Computed values

According to DFT (LDA), VSn4Se10 [P-3m1] has a density of states within about 0.4 eV of the Fermi energy of 0.338 states/eV per atom, a spin polarisation in the vicinity of the Fermi level of 51.45 % and a largest single-site spin moment (m_max) of 1.837 μB. At the HSE06+D3(BJ) level, SbTeSe4 [C2] shows a density of states within about 0.4 eV of the Fermi energy of 0.305 states/eV per atom. At the r2SCAN+rVV10 level, TaTiNbW4Cr [R-3m] (R-3m order with 0% unlike pairs) shows a density of states within about 0.4 eV of the Fermi energy of 0.791 states/eV per atom and an energy relative to the ordered R3m structure of 0.198 meV per atom. At the r2SCAN+D4 level, La5BaSe8 [I-4] (same cell size and shape as BaLa5S8) shows a density of states within about 0.4 eV of the Fermi energy of 0.513 states/eV per atom. At the DFT-PBEsol level, Sc6P2SbAs3 [Cm] shows a density of states within about 0.4 eV of the Fermi energy of 0.196 states/eV per atom. At the DFT-PBEsol level, Mo13V3 [Amm2] shows a density of states within about 0.4 eV of the Fermi energy of 0.570 states/eV per atom. At the DFT (LDA) level, HfZr2NbTe8 [P2/m] shows a density of states within about 0.4 eV of the Fermi energy of 0.476 states/eV per atom. According to DFT (r2SCAN), V6PdPtSi4 [Pm] (ε_[010] = -1%, uniaxial) has a density of states within about 0.4 eV of the Fermi energy of 0.673 states/eV per atom, an energy relative to the unstrained structure of 0.628 meV per atom and a uniaxial stress (tension positive) of -1.234 GPa.